DFT results

BrILa₂Pt₂ (C2/m) was studied in rVV10, where its calculated band gap equals 1.2 eV.

AlAsGaP (R3m) (-3% [0001] uniaxial strain, lateral dimensions fixed) was studied in PBEsol, where its calculated band gap equals 1.0 eV.

Within HSE06, MgSc2SnN4 (I-42m) is found to have a calculated band gap of 3.2 eV.

PdPtS₈Sn₂ (P-1) was studied in rVV10 (remark: doubtful: it relaxed to a cell whose proportions differ from the given one's by over 8%), where its calculated band gap equals 0.4 eV.

Within DD-RSH-CAM, CaCl₄InTl (Cm) is found to have a calculated band gap of 5.1 eV.

CdO₂Te₃Zn₄ (R3m) was studied in r2SCAN, where its calculated band gap equals 0.0 eV.

Fe₂MnPt (R-3m) (at the lattice parameters of MnFe₂Ni) was studied in HISS, where its calculated band gap equals 0.0 eV.

InPO4 (I-4) was studied in WC, where its calculated band gap equals 3.3 eV. Measurements on InPO4 (orthorhombic, Cmcm) find a band gap of 4.5 eV.